Calculated properties

At the r2SCAN+rVV10 with HSE06 band edges level, the CdZnTe$_2$(100) [zincblende (110)]/Ba$_2$TiO$_4$(10$\bar{1}$) heterojunction shows a valence band step from Ba$_2$TiO$_4$ to CdZnTe$_2$ of 2.48 eV and a conduction band step from Ba$_2$TiO$_4$ to CdZnTe$_2$ of -1.76 eV.

According to r2SCAN+rVV10 with HSE06 band edges, the NaBr(110)/Sc$_2$Te$_3$(001) heterojunction, coincidence cell 2 has a valence band step from Sc$_2$Te$_3$ to NaBr of -3.24 eV and a conduction band step from Sc$_2$Te$_3$ to NaBr of 1.77 eV.

At the r2SCAN+rVV10 with HSE06 band edges level, the AgBr(100)/Ba$_2$ZnO$_3$(001) heterojunction shows a valence band step from Ba$_2$ZnO$_3$ to AgBr of 1.06 eV and a conduction band step from Ba$_2$ZnO$_3$ to AgBr of -1.47 eV.

At the r2SCAN+rVV10 with HSE06 band edges level, the SnO$_2$(100)/Te$_2$O$_5$(001) heterojunction shows a valence band step from Te$_2$O$_5$ to SnO$_2$ of -0.0814 eV and a conduction band step from Te$_2$O$_5$ to SnO$_2$ of -0.563 eV.